Relaxed structures from a DFT study of these cases:
- an O vacancy with added F near the interface of Al2O3 on Ga-terminated GaAs(001)
- an O vacancy near the interface of Al2O3 on Ga-terminated GaAs(001)

They can include metastable forms and reference structures, such as a clean host or a free molecule. Learned potentials proposed many of the starting structures, and made any amorphous part.

A periodic cell (Al56As48Ga56H2O94, charge +1, net moment 1 μB), relaxed in r2SCAN:
256
Lattice="11.3358 0 0 0 11.3358 0 -0.0466 0.1965 31.2178" pbc="T T T"
Ga 8.713 8.684 0.149
O 1.885 4.179 0.202
Ga 8.214 2.755 0.293
Ga 5.829 5.517 0.337
Ga 2.653 8.816 0.253
Ga 0.183 11.252 0.302
Ga 5.327 0.484 0.518
Ga 2.925 2.942 0.974
As 9.853 4.323 1.395
As 1.297 7.176 1.476
As 7.088 7.298 1.474
As 4.132 10.095 1.724
As 9.919 10.085 1.715
As 1.365 1.385 1.877
As 6.999 1.497 1.901
As 4.408 4.477 1.976
Ga 8.487 5.788 2.913
Ga 11.256 3.004 2.989
Ga 2.724 5.883 3.04
Ga 5.642 8.648 3.002
Ga 11.326 8.577 3.039
Ga 8.488 0.076 3.193
Ga 2.801 0.074 3.286
Ga 5.737 3.013 3.35
As 1.346 4.402 4.444
As 9.866 7.188 4.437
As 9.867 1.617 4.494
As 4.182 7.286 4.454
As 7.019 10.014 4.524
As 4.213 1.571 4.608
As 7.158 4.501 4.572
As 1.332 9.991 4.569
Ga 11.272 0.169 5.903
Ga 2.753 3.017 5.933
Ga 11.283 5.811 5.888
Ga 5.606 5.877 5.889
Ga 8.459 8.606 5.903
Ga 5.64 0.145 5.966
Ga 8.499 3.019 5.962
Ga 2.8 8.648 5.954
As 1.337 1.587 7.34
As 7.045 1.608 7.343
As 4.189 4.457 7.311
As 1.356 7.235 7.327
As 9.847 10.09 7.307
As 9.889 4.43 7.368
As 7.007 7.262 7.351
As 4.19 10.092 7.359
Ga 8.453 0.184 8.743
Ga 5.602 3.04 8.728
Ga 8.431 5.84 8.747
Ga 11.282 8.691 8.717
Ga 2.763 0.179 8.753
Ga 11.271 3 8.774
Ga 2.777 5.855 8.751
Ga 5.605 8.701 8.771
As 4.177 1.626 10.132
As 1.342 4.448 10.148
As 9.843 7.297 10.125
As 9.842 1.593 10.199
As 7.003 4.45 10.179
As 4.156 7.312 10.18
As 1.339 10.101 10.178
As 7.025 10.135 10.163
Ga 5.607 0.241 11.547
Ga 2.74 3.022 11.532
Ga 11.26 5.893 11.528
Ga 11.259 0.17 11.61
Ga 8.412 3.026 11.6
Ga 5.599 5.925 11.566
Ga 2.736 8.708 11.638
Ga 8.441 8.709 11.552
As 4.114 4.505 12.888
As 9.84 4.516 12.944
As 1.332 1.634 12.985
As 6.973 1.631 13.032
As 1.266 7.28 13.042
As 7.027 7.349 12.994
As 9.839 10.066 13.036
As 4.2 10.182 12.981
Ga 11.247 3.117 14.338
Ga 5.507 3.165 14.31
Ga 8.403 0.147 14.4
Ga 2.812 0.28 14.386
Ga 2.691 5.814 14.376
Ga 8.466 5.935 14.391
Ga 5.641 8.815 14.403
Ga 11.15 8.609 14.541
As 4.173 7.295 15.645
As 9.774 1.706 15.674
As 6.926 4.59 15.672
As 4.122 1.833 15.793
As 1.359 10.138 15.757
As 1.301 4.435 15.885
As 7.024 10.174 15.98
As 9.751 7.188 16.094
Ga 0.093 0.505 16.909
Ga 8.17 3.022 16.978
Ga 2.905 8.774 17.012
Ga 5.71 0.593 17.091
Ga 5.643 6.085 17.131
Ga 2.496 2.894 17.374
Ga 0.092 5.813 17.547
Ga 8.132 8.494 17.466
O 6.904 1.884 17.925
O 1.402 1.486 17.954
O 6.568 7.51 18.062
O 8.995 3.972 18.241
H 4.925 5.189 18.187
O 4.519 0.117 18.378
O 10.733 11.296 18.521
O 3.446 8.684 18.675
O 2.896 3.777 19.034
O 0.117 4.61 19.083
O 9.015 8.968 19.057
Al 0.86 0.721 19.497
Al 10.755 9.834 19.52
Al 9.959 3.571 19.615
Al 7.094 2.117 19.67
O 1.316 10.259 19.668
Al 6.176 7.558 19.815
Al 4.866 0.417 19.991
Al 2.883 9.574 20.041
O 6.278 3.73 20.119
Al 1.573 4.661 20.13
O 11.075 2.129 20.19
O 8.696 2.184 20.238
Al 4.387 3.705 20.152
O 6.59 0.481 20.314
O 7.729 6.749 20.323
O 10.943 8.243 20.279
O 1.748 6.41 20.517
O 5.057 6.361 20.463
Al 9.152 7.816 20.579
O 5.962 9.163 20.562
O 4.349 1.999 20.729
Al 7.445 5.054 20.817
O 9.188 4.592 20.927
O 1.762 1.171 21.004
O 10.4 10.818 20.998
Al 9.749 1.144 21.141
Al 3.45 6.598 21.112
O 3.849 10.804 21.085
Al 7.158 10.35 21.231
O 3.247 4.577 21.269
O 3.363 8.376 21.287
Al 0.513 7.298 21.405
O 0.491 4.197 21.679
O 8.445 9.058 21.682
Al 0.745 2.416 21.776
Al 3.246 1.205 21.928
O 10.196 6.775 22.034
Al 4.802 9.229 22.132
O 8.459 0.251 22.184
Al 10.196 4.933 22.4
O 6.889 5.135 22.509
Al 9.568 10.158 22.471
O 10.699 1.653 22.654
O 6.272 10.341 22.839
O 2.295 2.645 22.9
O 5.913 7.828 22.929
O 3.526 6.403 22.959
O 1.079 7.658 23.042
Al 3.064 4.403 23.081
Al 5.45 6.097 23.247
O 6.703 2.043 23.303
O 4.053 0.703 23.43
O 9.1 3.719 23.407
Al 7.307 3.733 23.539
O 4.745 4.29 23.58
O 3.705 9.313 23.636
O 10.782 9.657 23.6
Al 7.602 0.387 23.76
Al 2.693 7.799 23.825
Al 10.776 7.328 23.949
Al 6.953 8.924 23.884
O 10.915 5.539 24.001
Al 9.9 2.303 24.076
O 8.352 10.046 24.213
O 1.601 0.624 24.327
Al 5.34 1.516 24.294
Al 3.146 10.809 24.518
O 2.14 4.344 24.624
O 9.041 7.633 24.645
Al 0.495 10.639 24.637
Al 1.662 2.491 24.683
O 8.79 1.249 24.878
O 11.251 2.911 25.006
O 5.397 6.233 25.009
O 6.483 0.401 25.222
O 6.893 4.143 25.177
O 1.847 9.665 25.19
Al 5.1 4.402 25.381
Al 9.61 9.289 25.361
O 4.72 2.588 25.503
Al 10.978 4.628 25.471
O 2.416 7.097 25.502
O 11.174 8.003 25.648
O 6.19 8.935 25.553
O 10.616 10.746 25.875
O 4.082 11.359 25.956
Al 2.335 5.379 26.088
O 9.49 5.053 26.333
Al 5.954 7.285 26.276
Al 1.442 8.362 26.325
O 2.115 2.236 26.439
Al 5.713 10.463 26.412
Al 7.85 1.098 26.479
Al 9.073 7.055 26.462
O 3.885 4.806 26.629
Al 3.791 1.687 26.652
Al 7.689 4.532 26.729
O 0.717 5.117 26.789
O 7.438 6.461 26.752
O 8.002 2.738 27.049
O 8.952 8.881 26.985
O 4.731 7.209 27.545
Al 10.569 11.027 27.6
O 6.746 11.444 27.625
Al 0.921 2.245 27.821
O 6.139 4.503 27.803
O 2.176 8.922 27.848
O 9.126 0.653 27.857
O 4.898 9.787 27.875
O 0.747 0.497 28.042
O 10.731 3.108 28.023
O 9.97 6.873 28
Al 10.439 5.136 28.128
Al 4.587 5.517 28.231
O 4.442 1.636 28.257
Al 3.848 8.456 28.442
Al 9.071 2.613 28.464
O 11.067 9.628 28.517
Al 9.688 8.507 28.738
O 8.682 4.483 28.751
Al 4.87 11.253 28.824
O 3.014 5.468 28.946
Al 1.48 10.301 28.938
O 1.941 2.833 29.133
Al 7.742 11.429 29.25
Al 7.005 4.84 29.307
O 3.073 11.27 29.307
Al 3.204 1.7 29.56
O 0.14 5.329 29.592
Al 1.782 4.61 29.741
O 5.694 5.988 29.727
O 8.468 9.798 29.674
O 8.321 1.833 29.912
O 3.665 8.468 30.132
O 6.068 11.414 30.115
H 10.839 0.927 30.356
O 9.82 7.702 30.46
O 1.233 10.119 30.717
O 6.965 4.245 30.95
O 4.01 1.983 31.071
Ga 10.91 6.261 31.145

A periodic cell (Al56As48Ga56H2O94), relaxed in r2SCAN:
256
Lattice="11.3358 0 0 0 11.3358 0 -0.0466 0.1965 31.2178" pbc="T T T"
O 1.82 4.159 0.191
Ga 8.685 8.693 0.175
Ga 2.615 8.801 0.239
Ga 8.161 2.769 0.293
Ga 5.779 5.543 0.324
Ga 0.161 11.248 0.308
Ga 5.274 0.478 0.5
Ga 2.89 2.946 0.965
As 9.835 4.31 1.387
As 1.28 7.157 1.468
As 7.076 7.289 1.481
As 4.115 10.072 1.71
As 9.919 10.077 1.729
As 1.36 1.37 1.882
As 6.973 1.471 1.885
As 4.39 4.468 1.966
Ga 8.493 5.78 2.92
Ga 11.257 2.997 2.996
Ga 2.728 5.879 3.05
Ga 0.003 8.566 3.047
Ga 5.645 8.645 3.011
Ga 8.49 0.078 3.198
Ga 2.812 0.061 3.287
Ga 5.738 3.002 3.339
As 1.371 4.385 4.449
As 9.895 7.169 4.439
As 9.889 1.601 4.503
As 4.208 7.267 4.463
As 7.045 9.998 4.528
As 4.241 1.548 4.606
As 7.179 4.474 4.564
As 1.361 9.97 4.574
Ga 11.317 0.154 5.918
Ga 2.8 3.002 5.94
Ga -0.006 5.807 5.903
Ga 5.653 5.858 5.901
Ga 8.506 8.595 5.912
Ga 5.682 0.133 5.98
Ga 8.537 3.011 5.976
Ga 2.842 8.638 5.972
As 1.407 1.562 7.345
As 4.258 4.422 7.32
As 1.421 7.216 7.348
As 9.912 10.062 7.32
As 7.104 1.584 7.354
As 9.952 4.416 7.369
As 7.079 7.234 7.353
As 4.252 10.068 7.371
Ga 2.847 0.164 8.781
Ga 8.531 0.165 8.758
Ga 0.022 2.995 8.775
Ga 5.682 3.013 8.764
Ga 2.869 5.833 8.767
Ga 8.523 5.833 8.772
Ga 0.027 8.68 8.758
Ga 5.685 8.67 8.779
As 4.276 1.588 10.174
As 9.951 1.577 10.184
As 1.445 4.422 10.154
As 7.117 4.423 10.19
As 4.276 7.261 10.191
As 9.945 7.269 10.167
As 1.445 10.084 10.208
As 7.114 10.097 10.16
Ga 0.043 0.194 11.632
Ga 5.711 0.169 11.588
Ga 2.845 3.011 11.568
Ga 8.552 3.008 11.606
Ga 0.078 5.884 11.572
Ga 5.732 5.88 11.611
Ga 8.535 8.7 11.582
Ga 2.871 8.665 11.652
As 4.24 4.469 12.923
As 1.47 1.624 13.036
As 7.139 1.581 13.008
As 10.017 4.458 12.972
As 7.146 7.329 13.035
As 4.337 10.091 13.019
As 9.964 10.077 13.014
As 1.449 7.242 13.069
Ga 5.64 3.052 14.273
Ga 2.862 0.12 14.413
Ga 8.584 0.163 14.43
Ga 8.638 5.907 14.36
Ga 0.113 3.133 14.453
Ga 2.986 5.888 14.489
Ga 5.654 8.636 14.543
Ga 0.088 8.752 14.486
As 7.062 4.535 15.568
As 4.298 1.641 15.729
As 9.996 1.664 15.807
As 1.636 9.97 15.889
As 7.202 10.142 15.941
As 1.571 4.44 15.969
As 10.05 7.224 15.96
As 4.128 7.409 15.971
Ga 0.398 0.382 16.91
Ga 8.249 2.962 16.864
Ga 5.8 6.051 17
Ga 5.841 0.445 17.141
Ga 8.436 8.47 17.286
Ga 2.877 2.799 17.358
Ga 0.444 6.116 17.401
O 6.907 7.552 17.743
O 7.046 1.779 17.839
O 1.786 1.294 17.984
H 5.636 5.412 18.412
O 8.665 3.734 18.473
O 4.747 11.268 18.582
O 3.644 3.712 18.706
Ga 1.64 8.01 18.691
O 0.046 10.896 18.682
O 11.303 5.096 18.95
O 4.405 7.711 19.239
O 9.124 8.742 19.206
O 2.497 9.734 19.192
Al 1.72 11.348 19.227
Al 6.164 7.752 19.308
Al 7.547 2.397 19.447
Al 9.996 3.875 19.643
Al 10.572 9.697 19.635
Al 4.167 9.522 19.848
Al 5.123 0.789 20.038
O 0.267 8.398 20.143
O 6.09 9.37 20.115
O 9.17 2.156 20.173
O 6.419 3.614 20.165
O 6.846 0.717 20.313
Al 4.427 3.867 20.263
Al 1.238 4.776 20.263
O 2.005 6.616 20.261
O 7.339 6.831 20.306
O 0.264 3.172 20.382
Al 8.74 7.784 20.729
Al 7.105 5.13 20.828
Al 3.713 6.863 20.766
O 1.773 0.771 20.898
O 4.333 2.13 20.881
O 9.013 4.851 20.87
O 5.01 5.609 20.96
O 2.766 4.3 21.112
O 10.245 10.668 21.067
O 4.227 10.964 21.09
Al 7.007 10.471 21.193
Al 9.644 0.979 21.264
Al 0.56 7.16 21.379
O 3.758 8.53 21.394
Al 0.869 2.133 21.613
O 0.29 5.384 21.672
O 8.177 9.121 21.753
Al 3.307 1.047 21.857
O 9.942 7.215 21.977
O 8.407 0.282 22.29
Al 9.942 5.25 22.357
O 10.726 1.62 22.528
O 6.91 5.181 22.608
Al 4.805 9.26 22.581
Al 9.371 10.097 22.591
O 2.097 2.555 22.826
O 3.37 6.386 22.813
O 6.205 10.394 22.848
Al 2.884 4.461 22.895
Al 5.291 6.019 23.026
O 0.992 7.72 23.027
O 5.915 7.829 22.96
O 6.573 2.023 23.302
O 9.02 3.711 23.286
O 4.569 4.242 23.422
O 3.879 0.634 23.489
Al 7.232 3.705 23.517
O 10.658 9.602 23.649
Al 7.463 0.4 23.791
Al 2.598 7.688 23.785
Al 9.833 2.314 23.945
Al 10.668 7.571 23.866
O 3.564 9.259 23.869
O 10.547 5.774 23.998
Al 7.136 8.695 23.964
Al 5.196 1.498 24.271
O 8.276 10.11 24.258
O 1.418 0.632 24.376
O 2.012 4.363 24.498
Al 1.523 2.518 24.614
O 8.722 7.761 24.631
Al 2.955 10.809 24.637
Al 0.326 10.655 24.701
O 8.7 1.316 24.839
O 11.122 3.005 24.891
O 5.202 6.21 24.858
O 6.714 4.096 25.14
O 6.367 0.42 25.242
Al 4.907 4.399 25.216
O 1.645 9.728 25.336
O 4.539 2.595 25.426
Al 10.775 4.717 25.37
O 2.232 7.084 25.475
O 6.124 8.903 25.525
Al 9.449 9.32 25.477
O 10.952 8.035 25.656
O 10.428 10.78 25.913
Al 2.196 5.349 26.006
O 3.965 11.373 26.006
Al 5.761 7.236 26.159
O 9.313 5.061 26.312
Al 1.271 8.335 26.341
O 1.981 2.285 26.4
Al 5.629 10.43 26.39
Al 7.754 1.116 26.468
Al 8.886 7.034 26.478
Al 3.664 1.726 26.636
O 3.763 4.8 26.553
Al 7.505 4.509 26.677
O 0.558 5.14 26.688
O 7.246 6.426 26.675
O 8.777 8.853 27.047
O 7.887 2.746 27.05
O 4.597 7.175 27.482
Al 10.474 11.057 27.642
O 6.654 11.429 27.617
Al 0.824 2.25 27.803
O 6.033 4.469 27.825
O 9.021 0.669 27.864
O 2.068 8.864 27.859
O 4.813 9.76 27.852
O 0.667 0.497 28.03
O 10.631 3.108 27.998
O 9.827 6.855 27.994
Al 10.33 5.121 28.106
O 4.348 1.66 28.23
Al 4.498 5.486 28.186
Al 3.762 8.43 28.417
Al 8.967 2.632 28.463
O 10.973 9.617 28.488
O 8.606 4.476 28.778
Al 9.589 8.496 28.755
Al 4.804 11.26 28.766
O 2.945 5.409 28.925
Al 1.413 10.281 28.919
O 1.846 2.809 29.123
Al 6.922 4.835 29.308
O 3.003 11.26 29.264
Al 7.66 11.433 29.252
Al 3.126 1.688 29.546
O 0.074 5.326 29.551
Al 1.704 4.583 29.731
O 5.625 6.003 29.709
O 8.408 9.813 29.699
O 8.242 1.838 29.912
O 3.61 8.442 30.11
O 5.983 11.419 30.083
H 10.804 0.923 30.363
O 9.775 7.705 30.459
O 1.183 10.101 30.697
O 3.948 1.971 31.048
O 6.9 4.253 30.955
Ga 10.868 6.251 31.133

A periodic cell (Al56As48Ga56H2O94, charge +1, net moment 1 μB), relaxed in r2SCAN:
256
Lattice="11.3358 0 0 0 11.3358 0 -0.0466 0.1965 31.2178" pbc="T T T"
Ga 8.707 8.701 0.157
Ga 2.671 8.817 0.226
Ga 8.236 2.769 0.293
Ga 0.185 11.269 0.289
Ga 5.775 5.453 0.359
Ga 5.348 0.49 0.483
Ga 3.01 3.041 0.875
As 9.862 4.343 1.402
As 7.058 7.293 1.43
As 1.317 7.184 1.468
As 4.137 10.117 1.692
As 9.936 10.099 1.714
As 1.393 1.499 1.769
As 7.009 1.503 1.887
As 4.436 4.469 2.079
Ga 8.48 5.814 2.904
Ga 11.27 3.03 2.995
Ga 0.01 8.59 3.036
Ga 5.644 8.666 2.98
Ga 2.734 5.911 3.067
Ga 2.8 0.149 3.212
Ga 8.503 0.092 3.186
Ga 5.777 2.989 3.399
As 9.873 7.206 4.427
As 9.884 1.634 4.488
As 1.353 4.425 4.455
As 4.197 7.32 4.458
As 1.355 10.048 4.526
As 7.026 10.028 4.506
As 4.216 1.572 4.614
As 7.186 4.517 4.583
Ga 11.288 0.188 5.9
Ga 2.767 3.04 5.936
Ga 11.287 5.833 5.897
Ga 5.62 5.897 5.892
Ga 8.467 8.627 5.894
Ga 2.813 8.704 5.942
Ga 5.651 0.148 5.969
Ga 8.529 3.039 5.976
As 1.35 1.612 7.337
As 7.057 1.622 7.34
As 4.2 4.482 7.311
As 1.368 7.275 7.311
As 7.023 7.284 7.349
As 9.855 10.107 7.296
As 9.908 4.45 7.388
As 4.212 10.112 7.378
Ga 8.466 0.197 8.747
Ga 5.612 3.058 8.73
Ga 2.793 5.898 8.749
Ga 11.28 8.705 8.718
Ga 2.78 0.216 8.755
Ga 11.295 3.018 8.794
Ga 8.44 5.865 8.757
Ga 5.63 8.714 8.791
As 4.184 1.66 10.147
As 9.853 7.308 10.145
As 1.345 10.128 10.148
As 9.858 1.601 10.205
As 1.361 4.491 10.15
As 7.005 4.477 10.176
As 4.174 7.337 10.198
As 7.062 10.141 10.187
Ga 5.613 0.246 11.542
Ga 11.285 0.17 11.612
Ga 2.761 3.09 11.554
Ga 8.421 3.053 11.583
Ga 5.613 5.94 11.597
Ga 11.268 5.904 11.56
Ga 8.468 8.707 11.609
Ga 2.734 8.761 11.625
As 4.106 4.569 12.95
As 6.99 1.65 12.995
As 1.336 1.673 12.964
As 9.851 4.502 12.968
As 1.296 7.311 13.039
As 7.028 7.355 13.043
As 4.197 10.204 12.972
As 9.938 10.036 13.085
Ga 8.425 0.13 14.314
Ga 5.553 3.203 14.286
Ga 2.841 0.365 14.352
Ga 11.237 3.075 14.374
Ga 8.494 5.941 14.421
Ga 5.495 8.723 14.443
Ga 2.763 6.003 14.469
Ga 11.26 8.561 14.661
As 9.709 1.649 15.714
As 6.932 4.604 15.7
As 4.112 1.946 15.79
As 6.994 10.191 15.798
As 1.5 10.257 15.82
As 1.228 4.509 15.868
As 3.95 7.543 15.899
As 9.744 7.152 16.201
Ga 0.09 0.514 16.939
Ga 5.821 0.688 16.898
Ga 8.093 2.973 17.019
Ga 5.438 6.049 17.016
Ga 2.488 3.077 17.364
Ga 10.753 5.126 17.426
Ga 7.959 8.496 17.466
Ga 3.113 10.076 17.64
O 1.291 1.729 17.875
O 6.844 1.892 17.987
H 4.807 5.02 18.024
O 6.461 7.338 18.037
O 4.689 11.123 18.047
O 9.33 3.913 18.052
O 11.047 11.146 18.651
O 3.89 8.963 18.961
O 2.879 3.831 19.088
O 0.086 4.601 19.128
O 2.175 10.781 19.177
Al 1.097 0.872 19.42
O 9.908 8.389 19.485
Al 5.128 10.323 19.549
Al 9.964 3.476 19.669
Al 10.93 9.761 19.719
Al 6.745 1.946 19.815
Al 6.071 7.353 19.755
O 6.351 3.804 20.046
O 6.543 11.439 20.098
O 11.075 2.047 20.223
O 8.562 2.115 20.198
Al 4.444 3.835 20.17
Al 1.551 4.642 20.166
Al 2.734 9.438 20.267
O 4.955 6.144 20.406
O 7.626 6.676 20.383
O 1.001 8.974 20.547
O 6.052 9.017 20.467
O 4.718 2.082 20.58
O 1.761 6.375 20.552
Al 9.051 7.632 20.761
O 9.192 4.611 20.887
Al 7.423 4.973 20.85
O 1.974 1.289 20.991
Al 9.722 1.107 21.109
O 4.044 10.605 21.055
O 10.401 10.759 21.089
Al 3.436 6.458 21.236
Al 7.182 10.278 21.278
O 3.2 4.527 21.384
Al 0.735 7.485 21.427
O 3.466 8.233 21.413
Al 3.678 0.987 21.5
O 0.438 4.133 21.65
O 10.36 6.936 21.842
O 8.422 8.977 21.775
Al 0.832 2.357 21.882
O 8.398 0.206 22.139
Al 10.252 4.904 22.341
Al 4.82 9.124 22.288
O 6.869 5.073 22.535
Al 9.535 10.142 22.543
O 10.699 1.578 22.668
O 6.282 10.214 22.844
O 5.952 7.734 22.946
O 2.122 2.783 23.094
O 3.525 6.354 23.092
O 1.138 7.614 23.147
O 6.688 2.014 23.249
Al 2.98 4.404 23.248
O 4.023 0.711 23.269
O 9.123 3.68 23.319
Al 5.443 6.019 23.326
Al 7.346 3.679 23.533
O 4.704 4.258 23.649
O 10.783 9.554 23.622
Al 7.584 0.391 23.747
O 3.716 9.277 23.732
O 10.81 5.617 23.922
Al 10.788 7.423 23.913
Al 7.128 8.774 23.881
Al 2.712 7.751 23.991
Al 9.908 2.299 24.068
Al 5.285 1.494 24.207
O 8.395 10.103 24.194
O 1.571 0.607 24.372
Al 3.101 10.834 24.456
O 8.934 7.715 24.558
Al 0.48 10.617 24.64
Al 1.595 2.525 24.767
O 1.995 4.467 24.83
O 8.759 1.272 24.857
O 11.195 2.934 25.051
O 5.453 6.19 25.07
O 6.456 0.386 25.171
O 6.954 4.103 25.163
O 1.798 9.605 25.181
Al 5.168 4.338 25.41
Al 11.102 4.704 25.406
Al 9.569 9.313 25.385
O 4.754 2.534 25.478
O 6.265 8.908 25.529
O 2.407 7.09 25.675
O 11.076 7.93 25.683
O 10.6 10.741 25.874
O 4.061 11.36 25.875
O 9.541 5.09 26.276
Al 6.025 7.281 26.29
Al 5.699 10.441 26.335
Al 2.352 5.402 26.45
Al 1.368 8.356 26.378
Al 7.815 1.11 26.456
O 2.106 2.22 26.473
Al 9.153 7.046 26.454
Al 3.79 1.674 26.616
O 3.952 4.691 26.618
Al 7.756 4.553 26.713
O 7.509 6.471 26.75
O 0.63 5.12 26.898
O 8.007 2.735 27.041
O 8.945 8.874 26.989
O 4.794 7.215 27.556
Al 10.552 11.028 27.606
O 6.713 11.44 27.586
O 6.168 4.535 27.735
O 9.093 0.631 27.849
Al 0.904 2.242 27.845
O 4.865 9.796 27.808
O 2.156 8.952 27.858
O 9.982 6.877 28.033
O 0.726 0.5 28.057
O 10.717 3.083 28.07
Al 10.449 5.131 28.107
Al 4.566 5.509 28.145
O 4.454 1.647 28.216
O 2.757 5.634 28.425
Al 3.837 8.46 28.4
Al 9.054 2.616 28.463
O 11.062 9.622 28.503
O 8.651 4.492 28.705
Al 9.681 8.506 28.751
Al 4.891 11.264 28.764
Al 1.484 10.322 28.936
O 1.972 2.884 29.101
Al 7.741 11.425 29.221
Al 6.952 4.795 29.282
O 3.084 11.294 29.282
Al 3.23 1.724 29.529
Al 1.796 4.709 29.563
O 0.113 5.296 29.629
O 5.468 5.764 29.739
O 8.463 9.796 29.666
O 8.305 1.841 29.905
O 3.662 8.436 30.095
O 6.071 11.409 30.076
H 10.811 0.907 30.332
O 9.824 7.721 30.477
O 1.245 10.136 30.71
O 4.062 2.014 31.026
O 7.011 4.285 30.95
O 2.337 4.632 31.155
Ga 10.902 6.284 31.152
